First-principles data

formula & symmetry & case & method & remark & result \\
\hline
Ir$_{2}$Rh$_{7}$ & P$\bar{3}$1m, no. 162 & - & PBEsol & without LO-TO splitting & maximum zone-center phonon frequency (no LO-TO splitting) 234 cm-1 \\
Hf$_{4}$ZrS$_{5}$Se$_{5}$ & Cm, no. 8 & As$_{\mathrm{Se}}$ center (site 5 of 5), 1 in 10 & rVV10 & - & calculated maximum gap around the Fermi energy 0.386 eV; calculated highest occupied to lowest unoccupied eigenvalue gap 0.000 eV \\
Pd$_{3}$As$_{2}$ & Ibam, no. 72 & (010)-oriented surface, 15.4 Å film & PET-MAD-S 1.6 (machine-learned potential) & - & γ$_{surf}$ 0.7 J/m² \\
Ti$_{2}$VC$_{2}$ & C2/m, no. 12 & (001)-oriented surface, 5.5 Å film & HSE06 & doubtful: it includes the strain energy of another functional's geometry & γ$_{surf}$ 2.6 J/m² \\
Sb3Se4 & R-3m & Br substituting for Se (3-fold site), 1 in 16 & rVV10 & - & ΔE$_{sub}$ -0.2 eV \\
L12 FePt$_{3}$ & - & Hf$_{\mathrm{Pt}}$ center, 1 in 24 & BEEF-vdW & not the ground state & density of states within about 0.4 eV of the Fermi energy 0.987 states/eV per atom; near-E$_{F}$ spin polarization -44.16 %; maximum local spin moment 3.159 μ_B \\
Sr$_{3}$Pd$_{4}$Sb$_{4}$ & Pmmm, no. 47 & Pd$_{\mathrm{Sb}}^{×}$ center (10-fold site), 33-atom cell & HISS & - & density of states within about 0.4 eV of the Fermi energy 0.246 states/eV per atom \\
MgMnSn$_{4}$ & Fmmm, no. 69 & Fe$_{\mathrm{Mn}}$ center, 1 in 4 & r2SCAN & - & ΔE$_{sub}$ 0.5 eV \\
HfTa4Si3 & I4/mcm & (101) surface, 6.8 Å film & PBEsol & - & γ$_{surf}$ 2.3 J/m² \\
Zr2O & Pnnm & (010) surface, 8.5 Å film & HSEsol & - & calculated band gap 0.0 eV \\
Pt$_{6}$Ni$_{5}$P & Immm, no. 71 & (001)-oriented surface, 11.5 Å film & PBEsol & - & density of states within about 0.2 eV of the Fermi energy 1.332 states/eV per atom; near-E$_{F}$ spin polarization -39.23 %; maximum local spin moment 0.763 μ_B \\
BaSi2 & P6/mmm & Cu substituting for Si, 1 in 24 & r2SCAN & doubtful: the cells may differ in a second way, such as a distortion that only some of them made, so their differences needn't come from the stated change & unit-cell edge length c 5.161 angstrom; atomic volume change ΔΩ/Ω$_{0}$ -0.423 % \\